{"compound": "SnGeO4", "space_group": "Cmmm", "system": "neutral Sn-site vacancy, 24-site supercell", "method": "DFT-HSE06", "theoretical energy gap between occupied and unoccupied states [eV]": 0.000, "net μ_spin per cell [μB]": 4, "largest single-site spin moment (m_max) [μB]": 0.523}
{"compound": "GeBi2Se2Te2", "space_group": "R3m", "system": "neutral Se antisite on the Bi site (site 1 of 2), 28-site supercell", "method": "rev-vdW-DF2", "theoretical energy gap between occupied and unoccupied states [eV]": 0.000}
{"compound": "Sr2CaTeO6", "space_group": "P21/c", "system": "N substituting for O (site 3 of 3), 8.33% N", "method": "HSE06@PBE", "theoretical energy gap between occupied and unoccupied states [eV]": 1.877, "net μ_spin per cell [μB]": 1, "largest single-site spin moment (m_max) [μB]": 0.272}
{"compound": "CoC2N2S2", "space_group": "C2/m", "system": "neutral S-site vacancy, 28-site supercell", "method": "r2SCAN+rVV10", "theoretical energy gap between occupied and unoccupied states [eV]": 0.083}
{"compound": "WCrS2Se2", "space_group": "P3m1", "system": "Sb substituting for S (next to 3 Cr), under -2% of biaxial strain in the (0001) plane, 1 in 8", "method": "DFT-HSE06", "remark": "doubtful: the step to a band edge, which was taken from another method's bands, may not hold here", "theoretical energy gap between occupied and unoccupied states [eV]": 0.000}
{"compound": "Ca2SnP2Cl2", "space_group": "Pm", "system": "Si on the P site (site 2 of 4), doped with 12.5% silicon", "method": "DFT-HSE06", "remark": "doubtful: a missing or small moment may come from starting with too little spin, or none", "theoretical energy gap between occupied and unoccupied states [eV]": 0.000, "net μ_spin per cell [μB]": 0.000, "largest single-site spin moment (m_max) [μB]": 0.000}
{"compound": "ZrSnSe4", "space_group": "P-3m1", "method": "DFT (LDA)", "theoretical energy gap between occupied and unoccupied states [eV]": 0.108}
{"compound": "In6PAs5", "space_group": "P1", "system": "neutral As vacancy (site 2 of 5), 24-atom cell", "method": "DFT-r2SCAN", "remark": "doubtful: the moment doesn't fit the electron count, so bands are partly filled on this k-mesh", "theoretical energy gap between occupied and unoccupied states [eV]": 0.000}
{"compound": "MoSTe", "space_group": "P-3m1", "system": "neutral Mo-site vacancy, biaxially strained by -0.8% in the (0001) plane (ordered-cell indices), supercell of 24 atoms", "method": "optB86b-vdW", "theoretical energy gap between occupied and unoccupied states [eV]": 0.000}
{"compound": "β-Si3N4", "space_group": "P6_3/m", "system": "Ge on the N site (site 1 of 2), substitution level 1/16", "method": "vdW-DF-cx", "theoretical energy gap between occupied and unoccupied states [eV]": 0.000}
{"compound": "In4Ga3As7", "space_group": "P1", "method": "DFT-PBEsol", "theoretical energy gap between occupied and unoccupied states [eV]": 0.028}
{"compound": "Sn2Si3Ge5", "space_group": "Cm", "system": "Ga on the Si site (site 3 of 3), substitution level 1/9", "method": "DFT (LDA)", "theoretical energy gap between occupied and unoccupied states [eV]": 0.000}
{"compound": "ScSbSeTe2", "space_group": "Cm", "system": "Sn on the Sc site (9-fold site), substitution level 1/6", "method": "PBE+D3(BJ)", "theoretical energy gap between occupied and unoccupied states [eV]": 0.000}
{"compound": "BAl3P2As2", "space_group": "P3m1", "system": "neutral Al antisite on the As site (next to 1 Al and 3 B), 32-site supercell", "method": "DFT-r2SCAN", "remark": "doubtful: the moment doesn't fit the electron count, so bands are partly filled on this k-mesh", "theoretical energy gap between occupied and unoccupied states [eV]": 0.000}
{"compound": "Ga3AsSb2", "space_group": "I-4m2", "method": "DFT (LDA)", "theoretical energy gap between occupied and unoccupied states [eV]": 0.000}
{"compound": "SnBiSbSe4", "space_group": "R3m", "system": "neutral Sn-on-Bi antisite, 28-atom cell", "method": "rev-vdW-DF2", "theoretical energy gap between occupied and unoccupied states [eV]": 0.000}
{"compound": "MoPBr", "system": "neutral P antisite on the Br site in a sheet, 36-site supercell", "method": "DFT (LDA)", "theoretical energy gap between occupied and unoccupied states [eV]": 0.072}
{"compound": "Al2Se3", "space_group": "R3", "system": "neutral Se-site vacancy (site 3 of 4), 40-site supercell", "method": "PBE+D4", "theoretical energy gap between occupied and unoccupied states [eV]": 0.647}
{"compound": "HfPdSi", "space_group": "Pnma", "system": "neutral Hf vacancy, 24-atom cell", "method": "DFT-PBEsol", "theoretical energy gap between occupied and unoccupied states [eV]": 0.000}
{"compound": "Cd2SSe", "space_group": "P3m1", "system": "I on the Se site (site 2 of 3), doped with 16.7% iodine", "method": "DFT-r2SCAN", "theoretical energy gap between occupied and unoccupied states [eV]": 0.000}
{"compound": "3R graphite (C)", "method": "DFT-HSE06", "theoretical energy gap between occupied and unoccupied states [eV]": 0.070}
{"compound": "CuPt-ordered Ga2PAs", "space_group": "R3m", "system": "neutral As self-interstitial, 28-site supercell", "method": "DFT-PBE", "theoretical energy gap between occupied and unoccupied states [eV]": 0.000}
{"compound": "Mo2S3Te", "space_group": "P3m1", "system": "neutral S-site vacancy (site 3 of 3), 24-site supercell", "method": "rev-vdW-DF2", "theoretical energy gap between occupied and unoccupied states [eV]": 0.000}
{"compound": "Ge3Si", "space_group": "P6_3mc", "system": "Al on the Ge site (next to 1 Ge and 3 Si), biaxial ε∥ = -1.6% on (0001), 4.17% Al", "method": "DFT-PBEsol", "theoretical energy gap between occupied and unoccupied states [eV]": 0.000}